DFT results

Crystal; Space group; System; Functional; Remark; Result
CsAgS₃; C2/c, No. 15; (110) facet, 10.3 Å film; r²SCAN+D3(BJ); doubtful: a label or description may not fit the structure that was computed; electron affinity χ 3.0 eV
MgY3Sc3Se8; R-3m; neutral H interstitial, 30-atom cell; r²SCAN+D3(BJ)-ATM; -; near-Fermi-level density of states (DOS, window half-width ≈ 0.4 eV) 0.298 states/eV per atom
Zr3Pt3ZnAl2; Amm2; (010) surface, 12.2 Å film; r²SCAN; -; near-Fermi-level density of states (DOS, window half-width ≈ 0.2 eV) 0.618 states/eV per atom
HfMoO₄; Cmmm, No. 65; (100) facet, 13.4 Å film; PBEsol; -; magnetic moment per atom 0.3 μB per atom